crystal & symmetry & case & theory & calculated electronic band gap [eV] \\
\hline
Sn$_2$ZrTiO$_6$ & Pmm2, #25 & uniaxial [010] strain of -3% & GLLB-SC & 2.7 \\